First-principles data

LiCu(SO4)F (C2/c)
functional: r²SCAN and HSE06
static εr: 9.0

tin(IV) fluoride (I4/mmm, tetragonal)
functional: r²SCAN and r²SCAN+rVV10
static εr: 8.4

K3NaSn3Se8 (P4/nbm, tetragonal)
functional: r²SCAN and r²SCAN+rVV10
static εr: 8.5

Ga3VO7 (R3m, rhombohedral)
functional: r²SCAN
static εr: 9.9

brownmillerite Sr2In2O5 (Ima2, orthorhombic)
functional: r²SCAN
static εr: 12.9

Cs3PdH5 (P4/mbm, tetragonal)
functional: r²SCAN
static εr: 10.0

MnAl2Se2S2 (C2, monoclinic)
functional: r²SCAN and HSE06
static εr: 7.4

ZrVO4 (C2/m)
functional: r²SCAN+U and HSE06
static εr: 15.7